DFT results

- WTeMo2O12 (Cm, monoclinic): DFT (PBEsol) (remark: doubtful: the cell and its end members may not have kept one structure) WMoO6–TeMoO6 mixing energy (Cmm2 endmembers as reference) -0.508 meV per atom